CuVTi2 (P4/mmm, #123); r2SCAN meta-GGA; energy of formation -0.05 eV/atom
ThAgRbTe3 (Cmcm, #63); r²SCAN+rVV10; energy of formation -1.19 eV/atom